DD-RSH-CAM run on wurtzite beryllia [P63mc, #186], substitutional palladium on the beryllium site (Pd_{Be}) (remark: this charge state isn't settled) finished: nearest-neighbour distance dNN of Pd (neighbour: O), charge +3 = 1.83 Å, off-center displacement of Pd (charge state +3) = 0.27 Å, nearest-neighbour distance dNN of Pd (neighbour: O), charge +2 = 1.92 Å, off-center displacement of Pd (charge state +2) = 0.23 Å, nearest-neighbour distance dNN of Pd (neighbour: O), charge +1 = 1.94 Å, off-center displacement of Pd (charge state +1) = 0.28 Å
DD-RSH-CAM run on magnesium aluminum oxide spinel [Fd-3m, #227], substitutional palladium on the magnesium site (Pd_{Mg}) finished: nearest-neighbour distance dNN of Pd (neighbour: O), charge 0 = 2.05 Å, off-center displacement of Pd (charge state 0) = 0.06 Å, nearest-neighbour distance dNN of Pd (neighbour: O), charge -1 = 2.06 Å, off-center displacement of Pd (charge state -1) = 0.22 Å, nearest-neighbour distance dNN of Pd (neighbour: O), charge -2 = 1.92 Å, off-center displacement of Pd (charge state -2) = 0.80 Å